compound	case	method	remark	result
amorphous In-Ga-Zn-O (In:Ga:Zn = 1:4:1)	random atom, no defects	r²SCAN ΔSCF	not checked against measurements; a learned potential made the glass	core-level Ga 2p binding-energy shift (relative to its element's mean in the defect-free film, mean over 4 sites) -0.07 eV; core-level Ga 2p binding-energy shift (relative to its element's mean in the defect-free film, lowest of 4 sites) -0.27 eV; core-level Ga 2p binding-energy shift (relative to its element's mean in the defect-free film, highest of 4 sites) 0.01 eV; scatter (1σ) of the core-level Ga 2p binding-energy shift (over 4 sites) 0.13 eV; core-level In 3d binding-energy shift (relative to its element's mean in the defect-free film, mean over 4 sites) -0.15 eV; core-level In 3d binding-energy shift (relative to its element's mean in the defect-free film, lowest of 4 sites) -0.45 eV
Ga₂O₃ with an amorphous structure	Ga atom (neighbours O at 1.85, 1.91, 1.93 and 2.06 Å; H at 1.63 Å; nearest metal Ga at 2.92 Å; 1.63 Å from the defect) at an O vacancy holding two H (charge +2; as one H on metal and a hydroxyl; the missing O was bonded to 3 Ga; nearest metals Ga at 1.8 Å, Ga at 1.9 Å, Ga at 2.2 Å, Ga at 2.8 Å and Ga at 2.9 Å)	LAK ΔSCF on r²SCAN geometries	not checked against measurements; a learned potential made the glass; without the cell's charged background, about 0.2 eV higher per unit of positive charge	core-level Ga 2p binding-energy shift (relative to its element's mean in the defect-free film) 0.29 eV
a-InGaZnO₄ (cooling rate 270 K/ps)	Ga atom (neighbours O at 1.84, 1.86, 2.01 and 2.13 Å; H at 1.65 Å; nearest metal Zn at 3.00 Å; 1.65 Å from the defect) at an O vacancy holding two H (charge +2; as one H on metal and a hydroxyl; the missing O was bonded to 2 In, 1 Ga and 1 Zn; nearest metals Ga at 1.7 Å, Zn at 2.2 Å, In at 2.3 Å, In at 2.3 Å and In at 3.7 Å)	LAK ΔSCF on r²SCAN geometries	not checked against measurements; a learned potential made the glass; without the cell's charged background, about 0.2 eV higher per unit of positive charge	core-level Ga 2p binding-energy shift (relative to its element's mean in the defect-free film) 0.67 eV
amorphous In-Ga-Zn-O (In:Ga:Zn = 5:1:3)	Ga atom (with a share of the trapped electrons; neighbours O at 1.85, 1.89 and 1.90 Å; nearest metal In at 2.67 Å; 5.32 Å from the defect) at interstitial H (charge -1; as a hydroxyl; nearest metals Ga at 2.4 Å, In at 2.4 Å, In at 2.7 Å, Ga at 2.9 Å and In at 2.9 Å)	HSE06 ΔSCF on r²SCAN geometries	not checked against measurements; a learned potential made the glass; the structure isn't a minimum in HSE06; metals trap two of the electrons, and in HSE06 such forms are almost never as stable as charge +1; includes a lasting rearrangement of the glass; without the cell's charged background, about 0.2 eV higher per unit of positive charge	core-level Ga 2p binding-energy shift (relative to its element's mean in the defect-free film) -0.31 eV